cubic Zn2V3N (P4_132) by r2SCAN => cell volume per atom 11.6 Å^3/atom
triclinic Ga2InAuO6 (P-1) by r2SCAN => cell volume per atom 11.2 Å^3/atom
cubic Os3PaB (Pm-3m), (110)-oriented surface by r2SCAN => surface energy γ 2.70 J/m²
MgCuAs (P4/nmm) by r2SCAN => net spin moment 0.00 μB per atom
monoclinic ReTiO4 (C2/m) by HSE06 => computed bandgap energy 1.10 eV
Fe2PdS4 (Cmmm) by r2SCAN+rVV10 => calculated density 4.73 g/cm³, E_compound − E_competing phases 85 meV atom⁻¹, E_coh per atom 4.25 eV atom⁻¹, density of states at the Fermi level 0.46 per eV per atom
monoclinic Ga2Ni3Ge (C2/m) by r2SCAN => calculated density 8.14 g/cm³, E_compound − E_competing phases 27 meV atom⁻¹, E_coh per atom 4.25 eV atom⁻¹, density of states at the Fermi level 0.51 per eV per atom
tetragonal CoFe3Nb2Li2P4 (P-42m) by r2SCAN => net spin moment 0.00 μB per atom
monoclinic MoTa2N5 (C2), treated as non-magnetic by r2SCAN => computed minimum direct band gap 0.47 eV
LiMgNbO4 (P4122) by r2SCAN => cell volume per atom 11.2 Å^3/atom
monoclinic Mn3Zn5O8 (Pm) by r2SCAN+U => calculated density 5.20 g/cm³
tetragonal indium vanadate (I4_1/a) by a fit to the RPA's screening (on r2SCAN's bands) => screening wavenumber 1.45 Å⁻¹
tetragonal chromium sulfide chloride (I4_1/a) by r2SCAN+rVV10 => calculated density 3.37 g/cm³, E_compound − E_competing phases 15 meV atom⁻¹, E_coh per atom 3.99 eV atom⁻¹
Sc3InSe6 (C2/m) by r2SCAN+rVV10 => net spin moment 0.00 μB per atom
ErYSeO6 (P312) by r2SCAN+rVV10 => ΔEf -2.46 eV atom⁻¹
tetragonal Sc3Cu2S3 (I4/mmm), (110)-oriented surface by r2SCAN (remark: perhaps lowered by a distortion) => surface energy γ 0.48 J/m²
triclinic TaScO3S (P-1) by r2SCAN+rVV10 => calculated density 6.27 g/cm³, E_compound − E_competing phases 98 meV atom⁻¹, E_coh per atom 6.97 eV atom⁻¹
CuFeRh2O5 (P-6m2) by r2SCAN+U => ΔEf -1.10 eV atom⁻¹
Cu4FeGa3Rh2O11 (P3m1) by r2SCAN+U => computed minimum direct band gap 1.28 eV
hexagonal Hf3LaAs4 (P6_3/mmc) by r2SCAN+rVV10 => cell volume per atom 21.7 Å^3/atom
hexagonal MoNb7Ti2Te12S4 (P-6m2) by r2SCAN (remark: the magnetic order is undecided) => net spin moment 0.10 μB per atom
hexagonal Pd5Te (P6_322) by PBEsol => cell volume per atom 15.5 Å^3/atom
monoclinic CoMgCuO3 (Cm) by r2SCAN+U => calculated density 5.58 g/cm³, E_compound − E_competing phases 42 meV atom⁻¹
monoclinic Al2Co2Si3 (C2/m) by r2SCAN => ΔEf -0.33 eV atom⁻¹
TaMoO4 (I41md) by HSE06 => mean AM spin splitting at the HSE06 level 0.107 eV
triclinic Al5GeV3SiO16 (P1) by HSE06 => ΔEf -2.78 eV atom⁻¹
RuSi3 (P21) by r2SCAN => computed bandgap energy 0.00 eV
hexagonal GdIBr (P6_3mc) by HSE06 => computed bandgap energy 0.89 eV
Mn3Si2O9 (Cm) by r2SCAN+U+rVV10 => shear elastic modulus 45 GPa, Young's modulus of elasticity 107 GPa
trigonal Be2Zn3O5 (P3) by r2SCAN => ΔEf -2.12 eV atom⁻¹
VMn3Al2C2 (P63/mmc), double counting: fixed, bands: pbesol, kelvin: 600 by PBEsol+DMFT at 600 K with a fixed double counting, paramagnetic => energy gap from paramagnetic DMFT 0.0 eV, mass renormalisation factor within DMFT 3.13, DMFT-calculated electronic heat capacity coefficient per f.u. 63.6 mJ/(mol K²), largest PM-state long-lived site magnetic moment along one axis calculated with DMFT 1.39 μB, largest DMFT instantaneous on-site magnetic moment (z component) 2.36 μB
monoclinic TcTi2O6 (C2/m) by r2SCAN => shear elastic modulus 63 GPa, Young's modulus of elasticity 170 GPa